Simulation summary

Q: What does r2SCAN meta-GGA give for the (001) SrSi(AsO4)2 surface (C2/m) (a half layer of Sr termination above O)?
A: The calculated E_gap at the surface is 3.96 eV.

Q: What does r2SCAN+rVV10 with HSE06 band edges give for a substitutional F impurity at the Se site in CsYCdSe3 (Cmcm) (at (0, 0.38, 0.54), Wyckoff 8f) (remark: further charges may be stable)?
A: The PL FWHM (300 K, hole capture, initial charge -1) is 0.49 eV.

Q: What does r2SCAN+U give for the (100) MnOF surface (C2/m) (F termination above Mn2O2)?
A: The atom-projected moment m of the Mn atoms closest to the surface is 3.31 μB.

Task: estimate the r2SCAN meta-GGA result for the (010) surface of Dy2Cu(SO4)2(TeO3)2 (P-1) (ending in O over O and Te) (remark: 4f levels left out).
Answer: isotropic surface stress f (tensile positive) 0.1 N/m

Q: What does r2SCAN+rVV10 give for the (100) Ba6ZrS8 surface (Fm-3m) (Ba2ZrS4 termination above S and, on the other side, S termination above Ba4S2)?
A: The avg. surface energy γs is 0.42 J m⁻², the ESS − EV (filled surface states) is 0.44 eV and the azimuthally averaged mean surface stress (tensile > 0) is 0.4 N/m.

Q: What does r2SCAN+rVV10 with HSE06 band edges give for a substitutional As impurity at the Se site in Sr2Ge2Se5 (P21/c) (4e site at (0.1, 0.09, 0.94), most favorable growth conditions for the defect) (remark: further charges may be stable)?
A: The energy of formation for net charge +1 with the electron chemical potential at the VBM is 0.04 eV and the energy of formation for net charge -1 with the electron chemical potential at the VBM is 2.00 eV.

Q: What does r2SCAN meta-GGA give for interstitial Br (Br_{i}) diffusion in fluorite-type CaF2 (Fm-3m) (q=-1)?
A: The migration barrier in the (1 1 1) plane is 0.28 eV and the upper bound for the barrier height of long-range 3-D migration is 0.45 eV.

Task: estimate the r2SCAN with HSE06 band edges result for interstitial H in ZrO2 (P42/nmc) (in the growth that favours it most).
Answer: energy of formation for net charge +1 with the electron chemical potential at the VBM -1.63 eV and energy of formation for net charge -1 with the electron chemical potential at the VBM 6.37 eV

Q: What does HSE06 hybrid DFT give for the (102) ordered Mg0.25Hg0.5Cd0.25Se surface (I-42m) (MgHg2CdSe4 termination above MgHg2CdSe4, from the bulk band edges)?
A: The IP is 6.2 eV.

Q: What does HSE06 hybrid DFT give for the (10-10) wurtzite InSb surface (InSb termination above InSb, from the bulk band edges)?
A: The IP is 4.8 eV.
In experiments on InSb (F-43m), the ionisation energy is 4.8 eV (photoemission threshold).

Task: estimate the HSE06 hybrid DFT result for the (100) surface of CaCN2 (Pnma) (ending in N over Ca, from the bulk band edges).
Answer: electron affinity χ 0.4 eV

Q: What does r2SCAN meta-GGA give for the (001) EuAl3(BO3)4 surface (C2) (O termination above O and Al, from the bulk band edges)?
A: The IP is 7.3 eV.

Q: What does r2SCAN with HSE06 band edges give for Si on Ga's site in Lu5GaS9 (P-1)?
A: The (+/0) thermodynamic transition level above the valence band edge is 2.71 eV and the (+/0) thermodynamic transition level below the conduction band edge is 0.05 eV.

Task: estimate the r2SCAN meta-GGA result for the (40-3) La2AgP2O surface (C2/m) (P termination above O).
Answer: isotropic surface stress f (tensile positive) 1.1 N/m

Q: What does HSE06 hybrid DFT give for a substitutional Sb impurity at the Ge site in ordered Ge0.25Si0.75O2 (P3221)?
A: The (+/0) thermodynamic transition level above the valence band edge is 3.72 eV, the (+/0) thermodynamic transition level below the conduction band edge is 3.25 eV, the (0/-) thermodynamic transition level above the valence band edge is 4.42 eV and the (0/-) thermodynamic transition level below the conduction band edge is 2.55 eV.

Q: What does HSE06 hybrid DFT give for Sb on Si's site next to interstitial H in diamond cubic Si (Fd-3m)?
A: The E_bind for (Sb_{Si}-H_{i})^2+ formed from Sb_{Si}^+ + H_{i}^+ (energy released on pairing) is -0.44 eV and the E_bind for (Sb_{Si}-H_{i})^0 formed from Sb_{Si}^+ + H_{i}^- (energy released on pairing) is 1.04 eV.

Task: estimate the r2SCAN+rVV10 with HSE06 band edges result for Te on Sb's site in LaSb3Te6 (P21/m) (site 2e at 0.95 0.25 0.69, in the growth that favours it most).
Answer: midgap formation energy 1.14 eV

Q: What does r2SCAN+rVV10 give for the (10-1) Bi3SbTe6 surface (P21/m) (Te termination above Bi)?
A: The γ_surf is 0.3 J m⁻².

Task: estimate the r2SCAN meta-GGA result for the (10-10) surface of LaPd2In (P63/mmc) (ending in half a plane of In over LaPd2).
Answer: isotropic surface stress f (tensile positive) 1.5 N/m

Q: What does r2SCAN+rVV10 give for the (20-1) surface of CuC4N2H4Cl2 (C2/m) (ending in 2 H over 2 C)?
A: The γ_surf is 0.2 J m⁻².

Task: estimate the HSE06 hybrid DFT result for the (121) surface of YAlS3 (Pnma) (ending in 3 S over S, from the bulk band edges).
Answer: IP 7.2 eV

Q: What does r2SCAN meta-GGA give for the (101) YMnRuSi2 surface (I-4m2) (Mn termination above Si)?
A: The work function Φ is 4.1 eV.

Q: What does r2SCAN+U give for the (010) Tutton salt Rb2Mn(SO4)2·6H2O surface (O termination above H)?
A: The lowest empty surface level below the bottom of the conduction band is 0.12 eV and the isotropic surface stress f (tensile positive) is 0.2 N/m.

Task: estimate the r2SCAN+rVV10 result for the (10-14) TlTmS2 surface (R-3m) (S termination above TlTm).
Answer: γ_surf 0.6 J m⁻²